First-principles data

Task: estimate the PET-OMat-S (machine-learned potential) result for the (010) face of ordered In0.25Al0.75P (space group Cm) (7.9 Å slab).
Answer: γ_surf 0.7 J/m2

Q: What does r2SCAN+D3(BJ) give for Mo substituting for Hf in HfTe (space group P4/nmm) (1 in every 16 substituted)?
A: The energy of substitution is 2.1 eV.

Task: estimate the vdW-DF3-opt2 result for a neutral Pd antisite on the Cu site (site 6 of 7) in Pd3Cu13 (space group Amm2) (Pd-rich case, periodic cell with 32 atoms) (remark: doubtful: it includes the strain energy of another functional's geometry).
Answer: ΔEf -0.1 eV

Q: What does hybrid DFT (HSE06) give for neutral Li in an interstitial position in SrBiO3 (space group R3) (supercell size: 30 atoms) (remark: doubtful)?
A: The calculated largest spacing between adjacent energy levels near the Fermi level is 1.271 eV.

Task: estimate the hybrid DFT (HSE06) result for the (100) face of Al3PAs2 (space group I-4m2) (4.0 Å slab).
Answer: calculated energy band gap 2.7 eV

Q: What does r2SCAN+D3(BJ) give for Ga2Te4Se (space group C2/m)?
A: The mass density is 5.647 g/cm^3, the average distance from each atom to its closest neighbor is 2.631 Å, the length of lattice vector a is 13.35 Å, the lattice parameter b is 4.071 Å, the unit-cell edge length c is 9.743 Å and the angle β between the conventional lattice vectors a and c is 126.0 degrees.

Task: estimate the PET-MAD-S 1.6 (machine-learned potential) result for the (11-20) face of TaMo5 (space group P-3m1) (4.5 Å slab).
Answer: γ_surf 2.8 J/m2

Task: estimate the HSE12s result for the (10-10) face of ordered Sn0.5Ge0.5 (space group P6_3mc) (11.2 Å slab, dangling bonds saturated with H) (remark: doubtful: this k-mesh is coarse for a metal).
Answer: E_vac − E_VBM 4.7 eV

Q: What does r2SCAN+D3(BJ)-ATM give for the (111) face of K2VBr6 (space group Fm-3m) (17.6 Å slab) (remark: doubtful: the run may have ended in a false, metastable or unconverged electronic or spin state)?
A: The DOS within ~0.2 eV of EF is 0.524 states/eV per atom and the spin polarization P close to the Fermi level is 99.71 %.

Q: What does HISS give for the (010) face of MoSi3C4 (space group Cm) (7.7 Å slab)?
A: The calculated energy band gap is 0.0 eV.

Q: What does DFT-PBEsol give for Pd substituting for P (site 4 of 4) in black ZnP2 (6.25% Pd substitution) (remark: doubtful)?
A: The total spin moment per cell is 0.325 Bohr magnetons and the largest single-site spin moment (m_max) is 0.049 Bohr magnetons.

Task: estimate the PET-OMAD-S (machine-learned potential) result for TiNb4 (space group C2/m) (remark: without LO-TO splitting).
Answer: highest optical phonon frequency at Γ 187 cm^-1